{"formula": "α-cristobalite SiO₂(101) slab bearing 4.9 single silanols (≡Si-OH) per square nanometer of surface", "case": "band of the Si-O stretch of O bonded to Hf and Si (mixed with the Hf-O stretch of O bonded to Hf and Si; one mode per cell) at the reacting site before the step O-HfCl3* + O → O-HfOCl2* + Cl (earlier: HfCl4 binds at O-H and loses Cl as HCl), 1.6 nm² cell", "xc": "r²SCAN+rVV10", "remark": "such values missed their lab check in r2SCAN+rVV10", "harmonic wavenumber [cm-1]": 1030, "harmonic wavenumber with D in place of H [cm-1]": 1032}
{"formula": "(0001)-oriented β-Si₃N₄ with 6.0 NH₂ and 6.0 NH surface species per nm²", "case": "band of the twist of NH2 bonded to Hf and Si (mixed with the rock of NH2 bonded to Hf and Si; the lower in wavenumber of 2 such; one mode per cell) at the reacting site after the step N-H* + N-HfCl3* → (N)2HfCl2* + HCl (earlier: HfCl4 binds at N-H and loses Cl as HCl), 1.5 nm² cell", "xc": "rev-vdW-DF2", "remark": "such values missed their lab check in r2SCAN+rVV10; the product may have lower forms", "harmonic wavenumber [cm-1]": 844}
{"formula": "otherwise H-covered Si(110)", "case": "band of the twist of BH2 bonded to two Ge (mixed with the wag of H bonded to B and Ge; one mode per cell) at the reacting site after the step B2H6(g) → BH3* + BH3(g) (at two bonded surface atoms (bare Ge and bare Ge)), 1.3 nm² cell", "xc": "r²SCAN+rVV10", "remark": "the product may have lower forms", "harmonic wavenumber [cm-1]": 948, "harmonic wavenumber with D in place of H [cm-1]": 686}